Simulation summary

| Formula | Symmetry | Case | Theory | Remark | Result | expt. |
|---|---|---|---|---|---|---|
| LuBiO2 | R-3m | at 300 K | r²SCAN | metallic, and in good metals electrons carry most of the heat; the lattice part leaves out scattering by electrons, so may be too high | phonon thermal conductivity (κ_ph) 7.2 W/mK; k_L (no isotope scattering) 7.2 W/mK; lattice contribution to the thermal conductivity with 100 nm grains 5.6 W/mK; lattice thermal diffusivity α_L 3.5 mm²/s; C_V 2.06 MJ/(m³ K); specific-heat-weighted anharmonic phonon linewidth in percent of frequency 2.3 | - |
| AlGeSe3 | P-31m | at 600 K | r2SCAN+rVV10 | - | phonon thermal conductivity (κ_ph) 3.1 W/mK; k_L (no isotope scattering) 3.2 W/mK; lattice contribution to the thermal conductivity with 100 nm grains 2.3 W/mK; lattice thermal diffusivity α_L 1.8 mm²/s; C_V 1.73 MJ/(m³ K); specific-heat-weighted anharmonic phonon linewidth in percent of frequency 4.7 | - |
| RbHoO₂ | R3̄m | at 600 K | r²SCAN | - | a-axis lattice thermal conductivity 4.6 W/mK; κ_L along b 4.6 W/mK; lattice thermal conductivity along the c axis 2.2 W/mK | - |
| WOF₃ | P2₁2₁2₁ | at 600 K | r2SCAN+U | - | phonon thermal conductivity (κ_ph) 1.4 W/mK; k_L (no isotope scattering) 1.4 W/mK; lattice contribution to the thermal conductivity with 100 nm grains 1.3 W/mK; lattice thermal diffusivity α_L 0.47 mm²/s; C_V 2.95 MJ/(m³ K); specific-heat-weighted anharmonic phonon linewidth in percent of frequency 6.0 | - |
| K₂Co₃V₂O₈(OH)₂ | C2/m | at 300 K | r2SCAN+U | - | a-axis lattice thermal conductivity 2.0 W/mK; κ_L along b 4.0 W/mK; lattice thermal conductivity along the c axis 4.3 W/mK | - |
| bilayer lanthanum nickelate | Cmcm | at 300 K | r2SCAN+U | - | a-axis lattice thermal conductivity 1.6 W/mK; κ_L along b 2.1 W/mK; lattice thermal conductivity along the c axis 2.5 W/mK | - |
| CoAl₄B₂O₁₀ | P2₁/c | at 600 K | r2SCAN+U | - | a-axis lattice thermal conductivity 5.6 W/mK; κ_L along b 7.1 W/mK; lattice thermal conductivity along the c axis 5.3 W/mK | - |
| ZnSnAsP | R3m | at 600 K | r²SCAN | - | a-axis lattice thermal conductivity 11 W/mK; κ_L along b 11 W/mK; lattice thermal conductivity along the c axis 4.3 W/mK | - |
| melilite-type strontium magnesium disilicate | - | at 600 K | r²SCAN | - | phonon thermal conductivity (κ_ph) 1.8 W/mK; k_L (no isotope scattering) 1.8 W/mK; lattice contribution to the thermal conductivity with 100 nm grains 1.6 W/mK; lattice thermal diffusivity α_L 0.67 mm²/s; C_V 2.67 MJ/(m³ K); specific-heat-weighted anharmonic phonon linewidth in percent of frequency 6.1 | - |
| Cu₄TiS₄ | I4̄2m | at 300 K | r²SCAN | - | a-axis lattice thermal conductivity 3.9 W/mK; κ_L along b 3.9 W/mK; lattice thermal conductivity along the c axis 3.0 W/mK | - |
| YCo₃O₆ | C2/m | at 300 K | r2SCAN+U | - | phonon thermal conductivity (κ_ph) 32 W/mK; k_L (no isotope scattering) 32 W/mK; lattice contribution to the thermal conductivity with 100 nm grains 20 W/mK; lattice thermal diffusivity α_L 12 mm²/s; C_V 2.66 MJ/(m³ K); specific-heat-weighted anharmonic phonon linewidth in percent of frequency 0.50 | - |
| CuGeAsS | R3m | at 300 K | r²SCAN | - | phonon thermal conductivity (κ_ph) 15 W/mK; k_L (no isotope scattering) 15 W/mK; lattice contribution to the thermal conductivity with 100 nm grains 6.4 W/mK; lattice thermal diffusivity α_L 7.7 mm²/s; C_V 1.90 MJ/(m³ K); specific-heat-weighted anharmonic phonon linewidth in percent of frequency 1.4 | - |
| Bi₄Ta₂O₁₁ | P1̄ | at 300 K | r²SCAN | - | a-axis lattice thermal conductivity 1.4 W/mK; κ_L along b 1.9 W/mK; lattice thermal conductivity along the c axis 1.3 W/mK | - |
| Sr₃CdIrO₆ | R3̄c | at 300 K | r²SCAN | - | phonon thermal conductivity (κ_ph) 4.1 W/mK; k_L (no isotope scattering) 4.1 W/mK; lattice contribution to the thermal conductivity with 100 nm grains 3.1 W/mK; lattice thermal diffusivity α_L 1.6 mm²/s; C_V 2.48 MJ/(m³ K); specific-heat-weighted anharmonic phonon linewidth in percent of frequency 2.7 | - |
| BaFe₂Se₃ | Pm | at 300 K | r2SCAN+rVV10 | - | phonon thermal conductivity (κ_ph) 0.50 W/mK; k_L (no isotope scattering) 0.50 W/mK; lattice contribution to the thermal conductivity with 100 nm grains 0.47 W/mK; lattice thermal diffusivity α_L 0.31 mm²/s; C_V 1.60 MJ/(m³ K); specific-heat-weighted anharmonic phonon linewidth in percent of frequency 6.3 | - |
| Ti2InN | P63/mmc | at 600 K | r²SCAN | metallic, and in good metals electrons carry most of the heat; by r2SCAN, their part is 22 W/(m K) at 300 K; the lattice part leaves out scattering by electrons, so may be too high | phonon thermal conductivity (κ_ph) 8.8 W/mK; k_L (no isotope scattering) 9.0 W/mK; lattice contribution to the thermal conductivity with 100 nm grains 6.5 W/mK; lattice thermal diffusivity α_L 3.2 mm²/s; C_V 2.75 MJ/(m³ K); specific-heat-weighted anharmonic phonon linewidth in percent of frequency 1.8 | - |
| ZnGeAsP | Cc | at 300 K | r²SCAN | - | phonon thermal conductivity (κ_ph) 22 W/mK; k_L (no isotope scattering) 23 W/mK; lattice contribution to the thermal conductivity with 100 nm grains 8.0 W/mK; lattice thermal diffusivity α_L 13 mm²/s; C_V 1.77 MJ/(m³ K); specific-heat-weighted anharmonic phonon linewidth in percent of frequency 0.72 | - |
| FeCO3 | C2/c | at 300 K | r2SCAN+U | - | a-axis lattice thermal conductivity 7.8 W/mK; κ_L along b 7.2 W/mK; lattice thermal conductivity along the c axis 7.3 W/mK | FeCO3 (siderite, R-3c): thermal conductivity = 3 W/(m K) (298 K, average of literature measurements, mostly 20-35 C), thermal conductivity = 3.01 W/(m K) (293 K) |
| ZnGa₂SeS₃ | P1 | at 600 K | r²SCAN | - | a-axis lattice thermal conductivity 4.9 W/mK; κ_L along b 5.0 W/mK; lattice thermal conductivity along the c axis 6.1 W/mK | - |
| Zn₄BeS₅ | I4̄m2 | at 300 K | r²SCAN | - | a-axis lattice thermal conductivity 22 W/mK; κ_L along b 22 W/mK; lattice thermal conductivity along the c axis 16 W/mK | - |
| Ho(SeO₃)Cl | Pnma | at 600 K | r²SCAN | - | a-axis lattice thermal conductivity 0.67 W/mK; κ_L along b 1.8 W/mK; lattice thermal conductivity along the c axis 1.1 W/mK | - |
| lithium tellurate | P4₁22 | at 600 K | r²SCAN | - | phonon thermal conductivity (κ_ph) 2.2 W/mK; k_L (no isotope scattering) 2.2 W/mK; lattice contribution to the thermal conductivity with 100 nm grains 1.9 W/mK; lattice thermal diffusivity α_L 0.64 mm²/s; C_V 3.49 MJ/(m³ K); specific-heat-weighted anharmonic phonon linewidth in percent of frequency 7.4 | - |
| cadmium metagermanate perovskite | Pnma | at 300 K | r²SCAN | - | a-axis lattice thermal conductivity 6.7 W/mK; κ_L along b 7.2 W/mK; lattice thermal conductivity along the c axis 7.1 W/mK | - |
| SrSc2O4 | Fd-3m | at 300 K | r²SCAN | - | phonon thermal conductivity (κ_ph) 7.7 W/mK; k_L (no isotope scattering) 7.7 W/mK; lattice contribution to the thermal conductivity with 100 nm grains 5.5 W/mK; lattice thermal diffusivity α_L 3.3 mm²/s; C_V 2.34 MJ/(m³ K); specific-heat-weighted anharmonic phonon linewidth in percent of frequency 2.9 | - |